formula, symmetry, system, functional, result
γ-MoC, P-6m2, -1% uniaxial strain along [1-100], SCAN, volume 10.3 A^3/atom
alpha-diplatinum silicide, -, +1% uniaxial strain along [110], rMS-RPBEl, average DOS within approximately ±0.2 eV of the Fermi level 0.261 states/eV per atom; mean carrier speed at the Fermi energy 9.888 10⁵ m/s; E_strained − E_unstrained 1.730 meV atom⁻¹; longitudinal stress in uniaxial tension (+) or compression (−) 3.364 GPa
AlCoFe2C, P4/mmm, -, PBEsol+DMFT, largest local d moment surviving at long times in the paramagnet 0.638 μB; maximum equal-time d-shell moment 1.816 μB; quasiparticle mass enhancement 1.859
Al2Ga2Lu, I4/mmm, -, HSEsol, average DOS within approximately ±0.2 eV of the Fermi level 0.290 states/eV per atom